hybrid DFT (HSE06) gives a substitutional Os impurity at the Si site (OsSi) in 4H-carborundum (4H polytype, charge +1, spin 1/2, on the quasi-cubic site of Si, about Cs symmetry, nucleus: C with 3 Si at 1.90 to 1.91 Å and 1 Os at 1.98 Å, 1.98 Å from the atom with the most spin, mean of 3 alike) a principal ¹³C hyperfine value (smallest in size) of -3.92 MHz, a principal ¹³C hyperfine value (middle in size) of -14.5 MHz, a principal ¹³C hyperfine value (largest in size) of -15.8 MHz and a core-polarization part of the isotropic ¹³C hyperfine coupling of -1.80 MHz.